First-principles data

Si(100)-(2×1), with one OH and one H on each dimer, and every OH on the same side of the row, band of the antisymmetric deformation of CH3 bonded to Si (6 modes per cell) at the reacting site after the step O-H* + SiMe3(NMe2) → O-SiMe3* + HNMe2, 1.2 nm² cell by r²SCAN+rVV10 (remark: not checked against measurements; the product may have lower forms) -> infrared intensity (per cell, field normal to the surface) 7.0 km/mol
α-cristobalite SiO2(101) with 4.9 single silanols per nm², band of the Si-O stretch of OH bonded to Si (mixed with the bend of OH bonded to Si; motion of the slab's own bonds; 6 modes per cell) at the reacting site before the step O-H* + HfCp(NMe2)3 → O-Hf(C5H5)(NMe2)2* + HNMe2, 1.6 nm² cell by DFT (PBEsol) (remark: not checked against measurements) -> infrared intensity (per cell, field normal to the surface) 400 km/mol
amorphous InGaZnO4 with 6.9 OH per nm², band of the O-H stretch of hydrogen-bonded OH bonded to Ga (one mode per cell) at the reacting site after the step O-SnMe3* + H2O → O-SnMe2(OH)* + CH4 (earlier: SnMe4 binds at O-H and loses Me as CH4), 1.2 nm² cell by DFT (PBEsol) (remark: not checked against measurements; one small patch, and a learned potential made the glass; another conformer than in r2SCAN+rVV10; the product may have lower forms) -> infrared intensity (per cell, field normal to the surface) 140 km/mol
(0001)-oriented β-Si3N4 with 6.0 NH2 and 6.0 NH surface species per nm², band of the Si-N stretch of NH2 bonded to Si (mixed with the motion of the slab's own bonds; 2 modes per cell) at the reacting site after the step N-H* + Ru(EtCp)(dmpd) → N-Ru(EtCp)* + Hdmpd (dmpd = 2,4-dimethylpentadienyl), 1.5 nm² cell by DFT (PBEsol) (remark: not checked against measurements; the product may have lower forms) -> infrared intensity (per cell, field normal to the surface) 13 km/mol
Ru(0001) with hcp-site O at one-quarter-monolayer coverage in a (2×2) arrangement, band of the symmetric C-H stretch of CH3 bonded to O (one mode per cell) at the reacting site after the step MeOH → OMe* + H* (MeOH dissociates at a bond to H), 1.0 nm² cell by rev-vdW-DF2 (remark: not checked against measurements; the product may have lower forms) -> infrared intensity (per cell, field normal to the surface) 15 km/mol
Ge(100)-(2×1), with one SH and one H on each dimer, and every SH on the same side of the row, band of the rock of CH3 bonded to Si (mixed with the antisymmetric Si-C stretch of CH3 bonded to Si; bend of SH bonded to Ge; the 2nd highest in wavenumber of 3 such; 2 modes per cell) at the reacting site after the step S-H* + SiMe3(NMe2) → S-SiMe3* + HNMe2, 1.3 nm² cell by rev-vdW-DF2 (remark: not checked against measurements; the product may have lower forms) -> infrared intensity (per cell, field normal to the surface) 2.5 km/mol
hydroxylated m-HfO2(001) (7.6 μ-OH per nm²), band of the bend of OH bonded to two Hf (the highest in wavenumber of 3 such; 3 modes per cell) at the reacting site before the step O-H* + MoO2Cl2 → O-MoO2Cl* + HCl, 1.1 nm² cell by rev-vdW-DF2 (remark: not checked against measurements) -> infrared intensity (per cell, field normal to the surface) 2.1 km/mol